Simulation summary

crystal	space group	theory	modulus of rigidity [GPa]	modulus of elasticity in tension [GPa]
Cu2 Li3 Zn4	No. 164	DFT (r2SCAN)	35	91
N1 Si1 Ti3	No. 63	DFT (r2SCAN)	119	295